First-principles data

Pmmn Ag3Sn(001) on P-6m2 WC(11-20) by r2SCAN+rVV10 => W_sep 2.35 J/m2, minimum distance across the interface d_min 2.37 angstrom, ΔΦ (Ag3Sn relative to WC) -0.323 eV
I41/amd Mo2N(001) on Pm-3m NdB6(111) by r2SCAN+rVV10 => W_sep 2.24 J/m2, minimum distance across the interface d_min 1.60 angstrom, ΔΦ (Mo2N relative to NdB6) -0.414 eV
Fm-3m Pt(111) on Cmcm FeAl6(111), fit 3 by r2SCAN+rVV10 => W_sep 4.58 J/m2, minimum distance across the interface d_min 2.38 angstrom, ΔΦ (Pt relative to FeAl6) 1.50 eV
P-3m1 Ge2Sb2Te5(0001) on Fd-3m Si(100), fit 4 by r2SCAN+rVV10 => W_sep 0.929 J/m2, minimum distance across the interface d_min 2.50 angstrom, interface dipole 0.231 eV
film of TiGa3(001) (I4/mmm) on CdZnTe2(100) (P-4m2) [zincblende (110)] by r2SCAN+rVV10 (remark: this method failed a lab check: work of separation) => W_sep 1.11 J/m2
film of La2Hf2O7(110) (Fd-3m) on ScNiSb(110) (F-43m) by r2SCAN+rVV10 => W_sep 0.946 J/m2, minimum distance across the interface d_min 2.00 angstrom, interface dipole -1.32 eV
film of Ag(110) (Fm-3m) on Sr2Ta2O7(010) (Cmcm) by r2SCAN+rVV10 (remark: this method failed a lab check: work of separation) => W_sep 0.776 J/m2
film of Nd2O2Te(103) (I4/mmm) on CdZnTe2(112) (P-4m2) [zincblende (110)] by r2SCAN+rVV10 => W_sep 0.681 J/m2, minimum distance across the interface d_min 2.00 angstrom, interface dipole -1.22 eV
P63/mmc Pm(0001) on Fm-3m Cu(111) by r2SCAN+rVV10 => W_sep 2.80 J/m2, minimum distance across the interface d_min 2.70 angstrom, ΔΦ (Pm relative to Cu) -1.62 eV
film of Ca2V2O7(100) (P-1) on AlF3(01-12) (R-3c) by r2SCAN+rVV10 => W_sep 1.14 J/m2, minimum distance across the interface d_min 1.89 angstrom, interface dipole -2.50 eV
film of CdCl2(0001) (R-3m) on Al4C3(0001) (R-3m), lattice match 2 by r2SCAN+rVV10 => W_sep 0.255 J/m2, minimum distance across the interface d_min 3.23 angstrom, interface dipole -0.0182 eV
film of Sc5Si3(10-10) (P63/mcm) on La2O3(110) (Ia-3) by r2SCAN+rVV10 (remark: this method failed a lab check: work of separation) => W_sep 1.83 J/m2
film of HfSi(110) (Pnma) on VNi3(101) (I4/mmm) by r2SCAN+rVV10 => W_sep 4.54 J/m2, minimum distance across the interface d_min 2.16 angstrom, ΔΦ (HfSi relative to VNi3) -0.830 eV
film of Pt(110) (Fm-3m) on Sc2Te3(001) (Fddd) by r2SCAN+rVV10 (remark: this method failed a lab check: work of separation) => W_sep 2.12 J/m2
film of Er(0001) (P63/mmc) on LaPt2(111) (Fd-3m) by r2SCAN+rVV10 => W_sep 2.99 J/m2, minimum distance across the interface d_min 2.69 angstrom, ΔΦ (Er relative to LaPt2) -0.527 eV
film of YAg(100) (Pm-3m) on FeP2(010) (Pnnm), lattice match 4 by r2SCAN+rVV10 (remark: this method failed a lab check: work of separation) => W_sep 2.74 J/m2
film of PbTe(100) (Fm-3m) on BaSnO3(100) (Pm-3m) by r2SCAN+rVV10 => W_sep 0.747 J/m2, minimum distance across the interface d_min 2.54 angstrom, interface dipole 0.208 eV
film of Pt(100) (Fm-3m) on LaOBr(001) (P4/nmm) by r2SCAN+rVV10 (remark: this method failed a lab check: work of separation) => W_sep 0.603 J/m2
film of ZnTe(110) (F-43m) on ZrO2(100) (P42/nmc), lattice match 3 by r2SCAN+rVV10 => W_sep 0.426 J/m2, minimum distance across the interface d_min 1.96 angstrom, interface dipole 1.12 eV
film of RuB2(001) (Pmmn) on RuO2(101) (P42/mnm) by r2SCAN+rVV10 => W_sep 3.02 J/m2, minimum distance across the interface d_min 1.98 angstrom, ΔΦ (RuB2 relative to RuO2) -1.90 eV
I-4 ZnIn2Te4(100) on Pbam PbZrO3(001) by r2SCAN+rVV10 => W_sep 0.306 J/m2, minimum distance across the interface d_min 2.58 angstrom, interface dipole 0.150 eV
film of Ag(110) (Fm-3m) on CaAgP(10-10) (P-62m) by r2SCAN+rVV10 (remark: this method failed a lab check: work of separation) => W_sep 1.80 J/m2
film of PbTi3O7(001) (P21/m) on CaSc2O4(100) (Pnma) by r2SCAN+rVV10 => W_sep 1.10 J/m2, minimum distance across the interface d_min 1.86 angstrom, interface dipole 2.10 eV
film of VNi3(001) (I4/mmm) on Cu(100) (Fm-3m), lattice match 2 by r2SCAN+rVV10 => W_sep 4.99 J/m2, minimum distance across the interface d_min 2.52 angstrom, ΔΦ (VNi3 relative to Cu) 0.186 eV
P-3m1 ZrS2(0001) on I4/mmm OsAl2(001) by r2SCAN+rVV10 => W_sep 1.58 J/m2, minimum distance across the interface d_min 2.33 angstrom, interface dipole 2.12 eV
film of KO(010) (Cmce) on MgO(100) (Fm-3m) by r2SCAN+rVV10 => W_sep 0.384 J/m2, minimum distance across the interface d_min 2.30 angstrom, interface dipole -1.53 eV
film of MgBr2(0001) (P-3m1) on GaAs(111)A (F-43m), lattice match 2 by r2SCAN+rVV10 => W_sep 0.254 J/m2, minimum distance across the interface d_min 3.30 angstrom, interface dipole -0.491 eV
film of AlAs(110) (F-43m) on Si3N4(10-10) (P31c) by r2SCAN+rVV10 => W_sep 1.68 J/m2, minimum distance across the interface d_min 1.91 angstrom, interface dipole 1.60 eV
I4/mmm TiAl3(101) on Imma BaAg2(011) by r2SCAN+rVV10 => W_sep 1.77 J/m2, minimum distance across the interface d_min 2.54 angstrom, ΔΦ (TiAl3 relative to BaAg2) 2.20 eV
Pnma Pd3B(001) on P42/mnm RuO2(100) by r2SCAN+rVV10 => W_sep 2.24 J/m2, minimum distance across the interface d_min 1.32 angstrom, ΔΦ (Pd3B relative to RuO2) -0.808 eV
film of Zn2V2O7(110) (C2/m) on MgCN2(11-20) (R-3m) by r2SCAN+rVV10 => W_sep 1.20 J/m2, minimum distance across the interface d_min 1.96 angstrom, interface dipole 0.758 eV
Pm-3n Mo3Ge(111) on Fm-3m AcH2(111) by r2SCAN+rVV10 => W_sep 2.87 J/m2, minimum distance across the interface d_min 1.87 angstrom, ΔΦ (Mo3Ge relative to AcH2) 1.75 eV